Simulation summary

When the vacancy-F pair ($\mathrm{V_{Ga}}$–$\mathrm{F_{N}}$) in GaN (net charge 0, C1 with pseudo-Cs symmetry) is calculated with HSE06 at r²SCAN's lattice, the interatomic distance d_F–Ga from the defect F, averaged over 3 adjacent Ga atoms is 2.088 angstrom.